Computed values

At the hybrid DFT (HSE06) level, Ga_i point defect near the interface of a-Al$_2$O$_3$ on a-InGaZn$_4$O$_7$ (4.6 Å into the amorphous Al2O3 from interface 2, bonded to 4 O at charge +3, bonded to 1 O at charge +1) (remark: one site in one model; one charge is only metastable; includes a wider rearrangement of the stack; the defect moves or rebonds away from this site; not converged with the cell's size; its depth differs with its charge; this method missed its lab check) shows a defect level (+3/+2) above E$_V$ of a-InGaZn$_4$O$_7$ of 5.29 eV, an E$_{CBM}$(a-InGaZn$_4$O$_7$) − ε(+3/+2) of -2.81 eV, a defect level (+3/+2) above E$_V$ of a-Al$_2$O$_3$ of 5.13 eV, an E$_{CBM}$(a-Al$_2$O$_3$) − ε(+3/+2) of 0.31 eV, a defect level (+3/+1) above E$_V$ of a-InGaZn$_4$O$_7$ of 3.85 eV and an E$_{CBM}$(a-InGaZn$_4$O$_7$) − ε(+3/+1) of -1.38 eV.

At the DFT (r2SCAN) level, Ga_Hf near the a-HfO$_2$/a-InGaZn$_4$O$_7$ interface (2.1 Å into the amorphous HfO2 from interface 2, at a site bonded to 8 O) (remark: one site in one model; a metastable level in HSE06; the glass itself may hold the carrier; the same calculation in HSE06 missed its lab check) shows a defect level (0/-1) above E$_V$ of a-InGaZn$_4$O$_7$ of 0.57 eV.